Within DFT (PBEsol), Fe4PdPt3 in P4mm is found to have a lowest optical phonon at the zone centre (negative if imaginary) of 34.08 cm⁻¹.
Within MACE-MPA-0 (machine-learned potential), PbSb2O6 in Pmma is found to have a lowest optical phonon at the zone centre (negative if imaginary) of -61.23 cm⁻¹.
Within PET-OMat-S (machine-learned potential), InLaSr2Te4 in P2/m is found to have a lowest optical phonon at the zone centre (negative if imaginary) of 40.22 cm⁻¹.
Within PET-OMat-S (machine-learned potential), Co7Fe2 in P-62m is found to have a lowest optical phonon at the zone centre (negative if imaginary) of -106.0 cm⁻¹.
Within HSEsol, IrTa4 in I4/m is found to have a lowest optical phonon at the zone centre (negative if imaginary) of 105.0 cm⁻¹.
Sn2AgNi3Sb in Cm was studied in SevenNet-l3i5 (machine-learned potential), where its lowest optical phonon at the zone centre (negative if imaginary) equals 61.56 cm⁻¹.
Within DFT (PBEsol), PbAgSr in P-62m is found to have a lowest optical phonon at the zone centre (negative if imaginary) of 53.67 cm⁻¹.
SnCu2BeTe4 in I-4 was studied in PET-MAD-S 1.6 (machine-learned potential), where its lowest optical phonon at the zone centre (negative if imaginary) equals 58.37 cm⁻¹.
RhK3ClF5 in Cm was studied in PET-MAD-S 1.6 (machine-learned potential), where its lowest optical phonon at the zone centre (negative if imaginary) equals -44.51 cm⁻¹.
Al2InC in R-3m was studied in DFT (PBEsol), where its lowest optical phonon at the zone centre (negative if imaginary) equals 39.15 cm⁻¹.
LaMg2SbO6 in R3 was studied in DFT (PBEsol), where its lowest optical phonon at the zone centre (negative if imaginary) equals 118.2 cm⁻¹, its mean electronic relative permittivity equals 4.065, its long-wavelength refractive index (mean over directions) equals 2.016 and its birefringence (extraordinary less ordinary index) equals -0.053.
BiSbTe in P4/nmm was studied in PET-OMat-S (machine-learned potential), where its lowest optical phonon at the zone centre (negative if imaginary) equals -40.90 cm⁻¹.
SrB6 in Pm-3m was studied in r2SCAN meta-GGA, where its lowest optical phonon at the zone centre (negative if imaginary) equals 171.3 cm⁻¹.
Within PET-OMAD-S (machine-learned potential), Ga5InBAs7 in R3m is found to have a lowest optical phonon at the zone centre (negative if imaginary) of 29.82 cm⁻¹.
CdBaAsF in P4/nmm (-1.5% [001] uniaxial strain) was studied in DFT (PBEsol), where its lowest optical phonon at the zone centre (negative if imaginary) equals 60.27 cm⁻¹.
Sc2BC2 in I4/mmm was studied in DFT-LDA, where its lowest optical phonon at the zone centre (negative if imaginary) equals 216.4 cm⁻¹.
Within MACE-MPA-0 (machine-learned potential), Pt2BaSi in Pmmn is found to have a lowest optical phonon at the zone centre (negative if imaginary) of 50.61 cm⁻¹.
Within PET-MAD-S 1.6 (machine-learned potential), InMgB4 in P6/mmm (remark: doubtful: it relaxed to a cell whose proportions differ from the given one's by over 8%) is found to have a lowest optical phonon at the zone centre (negative if imaginary) of 128.9 cm⁻¹.
Within HSE06+D3(BJ), C26H18Se2 in P-1 (0.5 GPa) is found to have a lowest optical phonon at the zone centre (negative if imaginary) of 32.85 cm⁻¹.
Within CHGNet 0.3.0 (machine-learned potential), Np in P4/nmm (biaxial ε∥ = +3%, (001) plane) (remark: doubtful: it relaxed to a cell whose proportions differ from the given one's by over 8%) is found to have a lowest optical phonon at the zone centre (negative if imaginary) of 25.53 cm⁻¹.
Ni2Cu4Au in P-1 was studied in PET-OMat-S (machine-learned potential), where its lowest optical phonon at the zone centre (negative if imaginary) equals 111.0 cm⁻¹.
Cd4SnS3Se2 in C2/m was studied in PET-OMat-S (machine-learned potential), where its lowest optical phonon at the zone centre (negative if imaginary) equals 11.70 cm⁻¹.
Pd2Co3V in C2/m was studied in PET-OMat-S (machine-learned potential), where its lowest optical phonon at the zone centre (negative if imaginary) equals 115.0 cm⁻¹.
Pd5SnPb in P4/mmm was studied in PET-OMAD-S (machine-learned potential), where its lowest optical phonon at the zone centre (negative if imaginary) equals 80.51 cm⁻¹.